{"compound": "VRb3SeTe3", "space_group": "R3m, no. 160", "method": "DFT (PBEsol)", "hole conductivity effective mass (directional harmonic mean) [mₑ]": 0.726, "elastic modulus C11 [GPa]": 15.95, "elastic modulus C12 [GPa]": 10.80, "elastic modulus C13 [GPa]": 9.85, "elastic modulus C33 [GPa]": 24.28}
{"compound": "TiSeO", "space_group": "P31, no. 144", "system": "lattice fixed to that of GeSeO", "method": "GLLB-SC", "hole conductivity effective mass (directional harmonic mean) [mₑ]": 1.121}
{"compound": "Zn6HgS7", "space_group": "R3m, no. 160", "method": "BEEF-vdW", "hole conductivity effective mass (directional harmonic mean) [mₑ]": 0.588}
{"compound": "SiC", "space_group": "P3m1", "system": "+0.75% shear strain between [11-20] and [0001]", "experimental value": "SiC (6H, P63mc): hole mass 1 m_e (p-type, Hall measurements)", "method": "GFN1-xTB (tight binding)", "hole conductivity effective mass (directional harmonic mean) [mₑ]": 0.939, "energy relative to the unstrained structure [meV atom⁻¹]": 0.230, "shear stress τ [GPa]": 0.865}
{"compound": "K2Fr4ICl5", "space_group": "P-3m1, no. 164", "system": "under 2 GPa pressure", "method": "DFT (r2SCAN)", "hole conductivity effective mass (directional harmonic mean) [mₑ]": 1.555}
{"compound": "Mo2ZrO8", "space_group": "P-3m1, no. 164", "system": "+2% uniaxial strain parallel to [11-20]", "method": "TM", "remark": "doubtful: the cells may differ in a second way, such as a distortion that only some of them made, so their differences needn't come from the stated change", "hole conductivity effective mass (directional harmonic mean) [mₑ]": 2.326}
{"compound": "NiCs2BrCl5", "space_group": "I4mm, no. 107", "system": "+2.4% biaxial strain in (001), no Poisson relaxation", "method": "DFT (r2SCAN)", "remark": "doubtful", "hole conductivity effective mass (directional harmonic mean) [mₑ]": 1.868}
{"compound": "Na2MgSiSe4", "space_group": "I-42m, no. 121", "method": "mBEEF", "hole conductivity effective mass (directional harmonic mean) [mₑ]": 1.265}